Calculated properties

| Formula | Symmetry | Case | Method | Remark | Result |
|---|---|---|---|---|---|
| Hf3NbRh12 | Im-3m | - | TM | - | electronic DOS in a window of about ±0.4 eV centered on the Fermi energy 0.803 states/eV per atom |
| ordered Ca<sub>4</sub>As<sub>2.5</sub>P<sub>0.5</sub> | I-4 | neutral Ca vacancy defect (VCa) (site 2 of 2), 28-atom cell | MS-PBEl | - | electronic DOS in a window of about ±0.4 eV centered on the Fermi energy 0.166 states/eV per atom |
| Ni<sub>2</sub>Fe<sub>2</sub>Mn | R-3m | Cu incorporated on the Fe sublattice (CuFe), 1 in 14 | HSE | doubtful: it includes the strain energy of another functional's geometry | substitution energy 0.15 eV |
| MoW<sub>4</sub>Ta<sub>3</sub> (110) surface | P4/mmm | 11.3 Å film | GGA-PBEsol | - | γ<sub>surf</sub> 3.27 J/m2 |
| Ga<sub>4</sub>Zn<sub>3</sub>PtBa<sub>2</sub> | P-4m2 | - | HSE | - | electronic DOS in a window of about ±0.4 eV centered on the Fermi energy 0.407 states/eV per atom |
| Pd<sub>2</sub>SrSb (100) surface | Pnma | 11.6 Å film | r2SCAN+SOC | doubtful: it includes the strain energy of another functional's geometry | γ<sub>surf</sub> 0.99 J/m2 |
| Au<sub>3</sub>CuRb<sub>4</sub>O<sub>8</sub> | Cm | - | SCAN0 | doubtful: it includes the strain energy of another functional's geometry | energy of mixing ΔE<sub>mix</sub> (reference states: RbCuO<sub>2</sub> and RbAuO<sub>2</sub>, both in space group Cmcm) 5.571 meV/atom |
| SnPd<sub>2</sub> (10-10) surface | P-62m | 19.2 Å film | r2SCAN+SOC | - | electronic DOS in a window of about ±0.2 eV centered on the Fermi energy 0.297 states/eV per atom |